compound & symmetry & system & functional & remark & result \\
\hline
bare (111)-oriented iridium surface & - & Cl atom (bonded to 3 Ir of the surface) of the adsorbed product of the step TaCl5 → TaCl4* + Cl*, adsorption density 0.98 nm⁻² & r²SCAN on r²SCAN+rVV10 geometries & the product may have lower forms & Bader charge of Cl (ground state) -0.36 e; Bader charge of Cl (with the core hole, counting its charge) 0.01 e; adsorbate's gain of Bader electrons with the core hole (which overstates the charge transfer) 0.69 \\
C & Fd-3m & interstitial Fe, at the lowest point of the migration energy curve & DFT-PBEsol & the same calculation in r2SCAN missed its lab check & lowest principal value of the elastic dipole (positive if it expands the crystal) (charge +1, Fermi level at the valence band top) 20.2 eV; middle principal value of the elastic dipole (positive if it expands the crystal) (charge +1, Fermi level at the valence band top) 36.3 eV; highest principal value of the elastic dipole (positive if it expands the crystal) (charge +1, Fermi level at the valence band top) 68.9 eV \\
zinc-blende Al0.67Sc0.33N co-doped with 4.17% Ti on the cation sublattice and 4.17% C on the anion sublattice & - & fully relaxed Al30Sc16Ti2C2N46 supercell, one special quasi-random structure & r²SCAN+rVV10 & - & volume per cation site 23.52 Å³ \\
N on O's site in amorphous In2O3 & - & at an O site originally bonded to In at 2.09 Å, In at 2.10 Å, In at 2.17 Å & hybrid DFT (HSE06) & a learned potential made the glass; not checked against measurements, and a related check on crystals missed; a single hole may be bound too weakly; one site in one model & transition level below conduction band (+1/0) 1.04 eV; transition level below conduction band (0/-1) -0.34 eV; transition level above valence band (+1/0) 0.88 eV; transition level above valence band (0/-1) 2.26 eV \\